Ba3 Ca1 Ni1 (R-3m, rhombohedral), Zn incorporated on the Ni sublattice, 1 out of 7 by DFT-r2SCAN -> D(E) averaged from about 0.4 eV below to about 0.4 eV above E_F 0.956 states/eV per atom
C1 Cr2 Pd2 (R-3m, rhombohedral), (10-11) facet, thickness t = 4.8 Å by r2SCAN+rVV10 (remark: doubtful: the run may have ended in a false, metastable or unconverged electronic or spin state) -> D(E) averaged from about 0.2 eV below to about 0.2 eV above E_F 0.888 states/eV per atom, spin polarization P close to the Fermi level 39.74 %, largest local spin magnetic moment μ_spin 2.621 Bohr magnetons
Ag3 Pd1 Sn2 Zr2 (Pn-3m, cubic) by SCAN (remark: doubtful: it includes the strain energy of another functional's geometry) -> formation energy referenced to the Fm-3m phases of ZrPd2Sn and ZrAg2Sn -10.04 meV per atom
Mg1 Zn2 Zr1 (P4/mmm, tetragonal), (110) facet, thickness t = 4.4 Å by r2SCAN+SOC -> γ_surf 1.23 J/m2
vanadium(II) oxide (P4/nmm, tetragonal), (001) facet, thickness t = 17.9 Å by DFT-HSE06 (remark: doubtful) -> E_vac − E_F 2.47 eV
I2 Pd1 Se1 (P-1, triclinic), (010) facet, thickness t = 19.0 Å by DFT-PBEsol -> mean nearest-neighbour distance 2.543 Å, geometric slab thickness excluding atomic radii 18.35 Å, shortest interatomic contact 2.400 Å
BaInP, (100) film, about 8 Å thick (on the ordered crystal's own axes), with Ca for the outermost Ba by DFT-r2SCAN -> E_vac − E_F 3.83 eV
Ag1 Ca1 Ga1 Mg1 (F-43m, cubic) by r2SCAN+SOC -> D(E) averaged from about 0.4 eV below to about 0.4 eV above E_F 0.414 states/eV per atom
Mg4 Nb1 O9 Ta1 (P3c1, trigonal) by DFT-r2SCAN -> formation energy referenced to the P-3c1 phases of Mg4Ta2O9 and Mg4Nb2O9 -0.558 meV per atom
Mo5 V4 (I4/mmm, tetragonal) by HSEsol -> D(E) averaged from about 0.2 eV below to about 0.2 eV above E_F 0.554 states/eV per atom
Fe1 La2 Li1 O6 (R-3, rhombohedral), Sc incorporated on the Fe sublattice, 1 out of 4 by DFT-r2SCAN (remark: not the ground state) -> cell spin magnetic moment 7.001 Bohr magnetons, largest local spin magnetic moment μ_spin 2.485 Bohr magnetons
GaB2P3 (Imm2) by DFT-PBEsol -> aggregate compressional wave velocity V_P 8.629 km s⁻¹, v_t (polycrystal) 5.341 km s⁻¹, Debye temperature Θ_D from the average sound velocity 727.9 K
La2 P1 Pd6 (R-3m, rhombohedral), (0001) facet, thickness t = 11.3 Å by DFT-r2SCAN -> γ_surf 1.02 J/m2
Bi4 Te1 Y5 (I4/m, tetragonal), (110) facet, thickness t = 13.9 Å by DFT-PBEsol -> E_vac − E_F 3.71 eV
Co6 Sc1 Ti5 (Immm, orthorhombic) by r2SCAN+rVV10 -> D(E) averaged from about 0.4 eV below to about 0.4 eV above E_F 0.533 states/eV per atom, spin polarization P close to the Fermi level 61.39 %, largest local spin magnetic moment μ_spin 1.384 Bohr magnetons
disodium peroxide (Immm, orthorhombic), (010) facet, thickness t = 9.7 Å by CHGNet 0.3.0 (machine-learned potential) -> γ_surf 0.32 J/m2
Bi2 Pd1 (Fm-3m, cubic) by DFT (LDA) -> D(E) averaged from about 0.4 eV below to about 0.4 eV above E_F 0.369 states/eV per atom
BaRh2In (R-3m) by DFT (LDA) -> D(E) averaged from about 0.2 eV below to about 0.2 eV above E_F 0.767 states/eV per atom, Fermi-surface average of v_F 3.512 10⁵ m/s
Ge4SSe3 (Pm), I substituting for S (site 1 of 2), 1 in 4 by rVV10 -> energy of substitution 0.88 eV
Ba2 H1 O6 Os1 (Cm, monoclinic), neutral O vacancy (site 4 of 5), 30 atoms/cell by mTASK (remark: not the ground state) -> cell spin magnetic moment 4.999 Bohr magnetons, largest local spin magnetic moment μ_spin 1.958 Bohr magnetons
Fe2 Ni5 (C2/c, monoclinic) by EAM (force field) -> modulus of rigidity (Hill average) 58.38 GPa, Hill-averaged Young's modulus 154.0 GPa, ν_H 0.319, aggregate compressional wave velocity V_P 5.056 km s⁻¹, v_t (polycrystal) 2.607 km s⁻¹, Debye temperature Θ_D from the average sound velocity 388.6 K
B1 Mg2 N3 Zn1 (P6_3/mmc, hexagonal), Li incorporated on the Zn sublattice, 1 out of 6 by r2SCAN+rVV10 (remark: doubtful) -> cell spin magnetic moment 0.194 Bohr magnetons, largest local spin magnetic moment μ_spin 0.048 Bohr magnetons
BaPt2GeBi (P21/m), (100) surface, 9.5 Å film by DFT-r2SCAN -> E_vac − E_F 3.44 eV
Hf4 In2 N7 Sc1 (C2/m, monoclinic), Al incorporated on the In sublattice, 1 out of 4 by DFT-r2SCAN -> D(E) averaged from about 0.4 eV below to about 0.4 eV above E_F 0.158 states/eV per atom
C4 Nb2 Si1 Ti1 (P3m1, trigonal), Ta incorporated on the Nb sublattice (site 2 of 2), 1 out of 8 by PET-MAD-S 1.6 (machine-learned potential) -> energy of substitution -0.24 eV
TiFeIrGa (F-43m), (110) surface, 10.5 Å film by DFT-PBEsol -> D(E) averaged from about 0.2 eV below to about 0.2 eV above E_F 0.633 states/eV per atom, spin polarization P close to the Fermi level -38.02 %, largest local spin magnetic moment μ_spin 1.716 Bohr magnetons
Ge1 Ni3 Pt1 Si3 (R3, rhombohedral), Co incorporated on the Pt sublattice, 1 out of 4 by AM05 (remark: doubtful: it includes the strain energy of another functional's geometry) -> energy of substitution -0.78 eV
Ga2 Po3 Te1 Zn1 (Cm, monoclinic) by DFT-r2SCAN -> mean atomic volume 32.7 Å^3/atom
As5 Sc1 Y4 (I4/m, tetragonal), (001) facet, thickness t = 8.5 Å by DFT-r2SCAN -> mean nearest-neighbour distance 2.810 Å, geometric slab thickness excluding atomic radii 5.888 Å, shortest interatomic contact 2.681 Å
SrCoGe2O6 (C2/c), (001) surface, 10.5 Å film by DFT-r2SCAN -> valence band maximum below the vacuum level 4.62 eV
SrV3O8 (C2/m) by DFT-r2SCAN -> lattice parameter a 8.569 Å, b 5.547 Å, cell length c 7.133 Å, ρ 3.611 g cm⁻³, mean nearest-neighbour distance 1.788 Å, β angle of the conventional unit cell 92.03 degrees
Co3 Mo1 Si5 (I-4m2, tetragonal), Ru incorporated on the Co sublattice (next to 8 Si), 1 out of 12 by DFT-r2SCAN -> lattice parameter a 3.811 Å, cell length c 16.48 Å, mean dopant–neighbour distance over the 8 closest atoms 2.420 Å, ΔV/V (per-atom volumes) 1.498 %